## Ni5AsTe2 (I4/mmm)
DFT (LDA) results
density of states N(E) averaged over approximately EF ± 0.2 eV: 0.738 states/eV per atom

## AgSb (Fm-3m)
DFT (LDA) results
density of states N(E) averaged over approximately EF ± 0.2 eV: 0.476 states/eV per atom
⟨vF⟩: 11.89 10⁵ m/s
direction-averaged ωp: 9.182 eV
direction-averaged ρλ: 7.296 10⁻¹⁶ Ω m²

## PdAuSn4 (P4/mmm)
DFT (LDA) results
density of states N(E) averaged over approximately EF ± 0.2 eV: 0.386 states/eV per atom

## Cd2OTe (P3m1), at a pressure of 1 GPa
mTASK results
density of states N(E) averaged over approximately EF ± 0.2 eV: 0.160 states/eV per atom
⟨vF⟩: 3.553 10⁵ m/s

## GeSi3C6 (Cm), at a pressure of 15 GPa
GFN1-xTB (tight binding) results
remark: doubtful: it relaxed to a cell whose proportions differ from the given one's by over 8%
density of states N(E) averaged over approximately EF ± 0.2 eV: 0.329 states/eV per atom

## Cd4SnS5 (I4/mmm), at a pressure of 1 GPa
DFT-HSE06 results
density of states N(E) averaged over approximately EF ± 0.2 eV: 0.063 states/eV per atom

## ScPt2Zn3 (P6/mmm), (0001) biaxial strain, ε = +1%
DFT-r2SCAN results
density of states N(E) averaged over approximately EF ± 0.2 eV: 0.535 states/eV per atom
E(ε) − E(0): 2.330 meV/atom
mean biaxial stress (tension positive): 2.206 GPa

## BaSr3Zn2 (P4mm), +2% uniaxial strain along [001], other dimensions held
DFT-r2SCAN results
density of states N(E) averaged over approximately EF ± 0.2 eV: 0.826 states/eV per atom
E(ε) − E(0): 1.661 meV/atom
σ_uniaxial (tensile > 0): 0.643 GPa

## TaWMo2N4 (P-3m1), at a pressure of 12 GPa
DFT-HSE06 results
density of states N(E) averaged over approximately EF ± 0.2 eV: 0.262 states/eV per atom

## Hf3S2Se2Te2 (P3m1), (0001) biaxial strain, ε = -0.75%
DFT (LDA) results
density of states N(E) averaged over approximately EF ± 0.2 eV: 0.234 states/eV per atom

## LaIr (P6_3/mmc)
optB88-vdW results
density of states N(E) averaged over approximately EF ± 0.2 eV: 0.462 states/eV per atom
⟨vF⟩: 4.435 10⁵ m/s

## Pt2IrSi3 (P4/mmm)
DFT-r2SCAN results
density of states N(E) averaged over approximately EF ± 0.2 eV: 0.400 states/eV per atom

## LaYAl2In2 (P-3m1), in the LaYZn2In2 lattice
DFT (LDA) results
density of states N(E) averaged over approximately EF ± 0.2 eV: 0.509 states/eV per atom

## TaSi2CGe2 (Imm2)
DFT-HSE06 results
density of states N(E) averaged over approximately EF ± 0.2 eV: 0.272 states/eV per atom

## Y2NBi (P4/nmm), (110) biaxial strain, ε = +2%
HSE12+SOC results
density of states N(E) averaged over approximately EF ± 0.2 eV: 0.025 states/eV per atom
E(ε) − E(0): 10.46 meV/atom
mean biaxial stress (tension positive): 3.448 GPa

## cubic Nb3Sn, -1.6% [001] uniaxial strain
r2SCAN-L results
density of states N(E) averaged over approximately EF ± 0.2 eV: 1.311 states/eV per atom

## Mo2IrSi3 (P4/mmm), (110) biaxial strain, ε = +3%
HSE03 results
density of states N(E) averaged over approximately EF ± 0.2 eV: 0.555 states/eV per atom
E(ε) − E(0): 19.70 meV/atom
mean biaxial stress (tension positive): 7.499 GPa

## Ca2Pd3Si (R-3m), (11-20) biaxial strain, ε = +1%
optPBE-vdW results
density of states N(E) averaged over approximately EF ± 0.2 eV: 0.321 states/eV per atom
E(ε) − E(0): 2.076 meV/atom
mean biaxial stress (tension positive): 1.740 GPa

## Au2CuSn (R3m), -1.5% biaxial strain in the (10-10) plane, other dimensions held
DFT-r2SCAN results
density of states N(E) averaged over approximately EF ± 0.2 eV: 0.320 states/eV per atom
⟨vF⟩: 10.48 10⁵ m/s
E(ε) − E(0): 6.292 meV/atom
mean biaxial stress (tension positive): -3.604 GPa

## VPSe (Immm), on the lattice of NbPSe
DFT-HSE06 results
density of states N(E) averaged over approximately EF ± 0.2 eV: 0.260 states/eV per atom
spin polarisation near the Fermi level: 50.41 %
maximum local spin moment: 1.601 μB

## NbCrN (P4/nmm)
OFR2 results
density of states N(E) averaged over approximately EF ± 0.2 eV: 0.377 states/eV per atom

## β-MoB2 (R-3m), at a pressure of 10 GPa
optB86b-vdW results
density of states N(E) averaged over approximately EF ± 0.2 eV: 0.306 states/eV per atom

## AuSn (R-3m)
SCAN results
density of states N(E) averaged over approximately EF ± 0.2 eV: 0.414 states/eV per atom
⟨vF⟩: 13.99 10⁵ m/s

## TiHg (P4/nmm)
AM05 results
remark: doubtful
density of states N(E) averaged over approximately EF ± 0.2 eV: 0.810 states/eV per atom
⟨vF⟩: 3.440 10⁵ m/s